DFT results

the gas-phase ion-pair formation e⁻ + BCl(NMe2) → BCl⁻ + NMe2⁺ + e⁻ was studied in CCSD(T)//ωB97X-D3(BJ) (remark: not checked against measurements; a ground state's spin is unsure; the ion is taken intact, though it has a lower isomer), where its thermochemical threshold at 0 K equals 12.64 eV. the reaction ZrClI(g) + e⁻ → ZrCl(g) + I⁻(g) was studied in CCSD(T)//ωB97X-D3(BJ) (remark: not checked against measurements; a ground state's spin is unsure), where its thermochemical threshold at 0 K equals 1.03 eV. Within B2GP-PLYP-D3(BJ)//ωB97X-D3(BJ), the electron-induced heterolysis MoO2(OH) → MoO2⁺ + OH⁻ in the gas phase (remark: not checked against measurements; spin-contaminated) is found to have a thermochemical threshold at 0 K of 11.77 eV. Within r²SCAN-D4//ωB97X-D3(BJ), the gas-phase dissociative electron attachment e⁻ + CoS → Co⁻ + S (remark: not checked against measurements) is found to have a thermochemical threshold at 0 K of 3.04 eV. the gas-phase dissociative ionization e⁻ + (SiMeCl2)2 → CH3SiClSiCl2CH3 + Cl⁺ + 2 e⁻ (parent molecule: 1,1,2,2-tetrachloro-1,2-dimethyldisilane) was studied in ωB97M-V//ωB97X-D3(BJ) (remark: not checked against measurements), where its thermochemical threshold at 0 K equals 17.77 eV. the gas-phase dissociative electron attachment e⁻ + RuI(CO) → Ru(CO) + I⁻ was studied in r²SCAN-D4//ωB97X-D3(BJ) (remark: not checked against measurements; a ground state's spin is unsure), where its thermochemical threshold at 0 K equals -0.53 eV. Within B2GP-PLYP-D3(BJ)//ωB97X-D3(BJ), F⁺ fragment ion production via e⁻ + SbHF → SbH + F⁺ + 2e⁻ in the gas phase (remark: not checked against measurements) is found to have a thermochemical threshold at 0 K of 21.55 eV. the gas-phase dissociative electron attachment e⁻ + GeMeBr2 → GeMeBr⁻ + Br was studied in CCSD(T)//ωB97X-D3(BJ) (remark: not checked against measurements), where its thermochemical threshold at 0 K equals 0.85 eV.